Computed values

Task: estimate the r²SCAN+rVV10 result for cubic GaSb(111)A on an orthorhombic BaBr2(001) substrate.
Answer: work of separation 0.36 J/m², shortest distance across 2.68 Å and interface dipole 0.61 eV

Q: What does HSE06 + spin-orbit coupling give for ZnS0.125Te0.875/Hg0.5Cd0.5S on InP(001)?
A: The electron barrier from the first layer into the second is -1.805 eV, the hole barrier from the first layer into the second is 1.017 eV, the calculated first layer's gap is 1.949 eV and the calculated second layer's gap is 1.161 eV.

Q: What does r²SCAN with HSE06 band edges give for a NbRh/AlGaN2(10-10) stack (remark: this method failed its lab check)?
A: The electron barrier is 1.70 eV and the hole barrier is 2.49 eV.

Task: estimate the HSE06 + spin-orbit coupling result for the junction between GaAs0.3125Sb0.6875 and AlAs0.5625Sb0.4375, coherently strained to (001)-oriented AlAs0.5625Sb0.4375.
Answer: electron barrier from the first layer into the second 0.196 eV, hole barrier from the first layer into the second 0.705 eV, calculated first layer's gap 0.652 eV and calculated second layer's gap 1.554 eV

Q: What does r²SCAN+rVV10 give for trigonal SrZn2P2(0001) on a cubic Mg2Ge(111) substrate?
A: The work of separation is 0.96 J/m², the shortest distance across is 2.65 Å and the interface dipole is 1.00 eV.

Task: estimate the r²SCAN with HSE06 band edges result for crystalline TaW/amorphous Al2O3, with 7 interfacial O atoms per nm² (remark: a learned potential made the glass; doubtful).
Answer: hole barrier 3.662 eV

Q: What does r²SCAN+rVV10 give for TiN(001) in contact with In2O3(110) (bixbyite structure) (remark: this method failed a lab check: a work of adhesion's change between two substrates)?
A: The work of separation is 1.86 J/m², the work of adhesion (at most twice the metal's surface energy) is 1.86 J/m² and the contact angle is 87 degrees.

Q: What does r²SCAN+rVV10 give for Pm-3m Ni3Ge(110) on P-4m2 CdZnTe2(112) [zincblende (110)] (remark: this method failed a lab check: work of separation)?
A: The work of separation is 2.00 J/m².

Task: estimate the r²SCAN+rVV10 result for Pnnm PtGe2(010) on P-43m Cu3NbSe4(100).
Answer: shortest distance across 2.51 Å

Task: estimate the r²SCAN with HSE06 band edges result for Zr2Ag on 3C-SiC(001) (remark: this method failed its lab check).
Answer: electron barrier 0.20 eV and hole barrier 2.02 eV

Q: What does r²SCAN+rVV10 give for Sn(100) in contact with Ta-terminated Ta2B(001) (CuAl2 type)?
A: The work of separation is 2.91 J/m², the work of adhesion (at most twice the metal's surface energy) is 1.19 J/m², the contact angle is 0 degrees and the spacing is 2.29 Å.

Q: What does r²SCAN give for largely disordered Zr3Rh/amorphous Al2O3, with 2 interfacial O atoms per nm² (remark: a learned potential made the glass; this method failed its lab check)?
A: The effective work function is 3.649 eV.

Task: estimate the r²SCAN+rVV10 result for P42/nmc ZrO2(001) on P42/mcm AgTaF6(001).
Answer: work of separation 0.73 J/m², shortest distance across 2.22 Å and interface dipole 0.81 eV

Q: What does HSE06 + spin-orbit coupling give for the junction between GaAs and Al0.75Ga0.25As, coherently strained to (110)-oriented Al0.25Ga0.75As?
A: The electron barrier from the first layer into the second is 0.234 eV, the hole barrier from the first layer into the second is 0.433 eV, the calculated first layer's gap is 1.295 eV and the calculated second layer's gap is 1.962 eV.

Q: What does r²SCAN+rVV10 give for cubic YH2(111) on a monoclinic Ba3P14(10-1) substrate (remark: this method failed a lab check: work of separation)?
A: The work of separation is 0.53 J/m².

Task: estimate the r²SCAN with hybrid band edges, after melting in r²SCAN result for an amorphous Si0.6Hf0.4O2/SiGe stack (remark: this method failed its lab check).
Answer: electron barrier 2.784 eV and hole barrier 4.316 eV